Simulation summary

Formula  Case  Functional  Remark  Defect level (+3/+2) above E_V of a-InGa3Zn2O8 [eV]
Zn substituting for Hf near the a-HfO2/a-InGa3Zn2O8 interface  within a-HfO2, 2.5 Å beyond interface 2, first shell of 6 O  HISS  one site in one model; includes a wider rearrangement of the stack; involves a charge at which the stack's own anions bond to each other; the same calculation in HSE06 missed its lab check  1.36